First-principles data

* OH-terminated amorphous HfO2 (6.7 OH nm⁻²), N atom (bonded to 2 C and Zr; one of 2 alike) of intact adsorbed ZrCp(NMe2)3, coverage 0.84 per nm²: r²SCAN ΔSCF on r²SCAN+rVV10 geometries (remark: not checked against measurements; one small patch, and a learned potential made the glass; a bond of the surface opens) ΔBE N 1s vs. isolated ZrCp(NMe2)3 molecule (N bonded to 2 C and Zr, 3-atom average) -0.83 eV, initial-state part of the N 1s shift (relative to N bonded to 2 C and Zr in gaseous ZrCp(NMe2)3, a mean over 3 such atoms) -0.01 eV, final-state (screening) part of the N 1s shift (relative to N bonded to 2 C and Zr in gaseous ZrCp(NMe2)3, a mean over 3 such atoms) -0.82 eV
* α-cristobalite SiO2(101) with 4.9 single silanols per nm², N atom (in C4H12NOSi; bonded to H, C and Si; accepting an H bond from O, donating an H bond to O) of the adsorbed product of the step O-SiH2(NHtBu)* + OH → O-SiH(NHtBu)(OH)* + H (earlier: SiH2(NHtBu)2 binds at O-H and loses NHtBu as tBuNH2), coverage 0.61 per nm²: PBEsol ΔSCF on r²SCAN+rVV10 geometries (remark: not checked against measurements; the product may have lower forms) core-level N 1s binding-energy shift (relative to N bonded to H, C and Si in gaseous SiH2(NHtBu)2) 0.44 eV